{"formula": "tin hafnium oxide (Sn2HfO4)", "sg": "P42/mbc, No. 135", "xc": "r2SCAN", "remark": "without LO-TO splitting", "highest zone-center phonon [cm⁻¹]": 661}
{"formula": "gold tin antimonide (AuSnSb)", "sg": "P213, No. 198", "xc": "PBEsol", "remark": "without LO-TO splitting", "highest zone-center phonon [cm⁻¹]": 163}